Calculated properties

[GGA-PBEsol] interstitial C at the asymmetric 52.2° grain boundary (3 -4 0)/(2 -11 10) (Σ75) in bcc W, site ranked 43 of 135 from the most stable by a learned potential, 0.66 solute atoms per nm² (remark: not checked against measurements): segregation energy relative to the most stable bulk W site (negative = bound) = -1.68 eV